Computed values

DFT (LDA) gives SrCaTi2O6 (space group Fm-3m) (remark: doubtful: it includes the strain energy of another functional's geometry) a formation energy from the elements of -3.53 eV per atom.
DFT-r2SCAN predicts that InGa4As5 (space group I-4) (remark: doubtful: it includes the strain energy of another functional's geometry) has a formation energy from the elements of -0.44 eV per atom.